DFT results

According to r2SCAN+U, WMnYKO6 (space group P21, No. 4) has a bulk elastic modulus of 117 GPa. According to r2SCAN meta-GGA, Ti8CN2 (space group C2/m, No. 12) has a calculated band gap of 0.00 eV.